rhombohedral Ba<sub>2</sub>LaTaO<sub>6</sub> (space group R-3, No. 148), tin dopant on a lanthanum site, 1 in 4 by r²SCAN (remark: doubtful) => net spin magnetization integrated over the cell 0.407 μ_B, maximum spin magnetic moment on a single atom 0.110 μ_B
trigonal W<sub>2</sub>Mo<sub>2</sub>S<sub>5</sub>Te<sub>3</sub> (space group P3m1, No. 156), antimony dopant on a tellurium site (site 3 of 3), 1 in 9 by HSE (remark: doubtful) => net spin magnetization integrated over the cell 0.500 μ_B, maximum spin magnetic moment on a single atom 0.060 μ_B
hexagonal RbBrF<sub>2</sub> (space group P6<sub>3</sub>/mmc, No. 194), selenium dopant on a bromine site, 1 in 8 by r²SCAN => cell length a 4.581 Å, c lattice constant 11.84 Å, average distance from the impurity site to the 2 nearest atoms 1.973 Å, relative change in volume per atom -0.162 %
orthorhombic Fr<sub>2</sub>MgS<sub>2</sub> (space group Ibam, No. 72) by GGA-PBEsol => formation enthalpy -1.25 eV/atom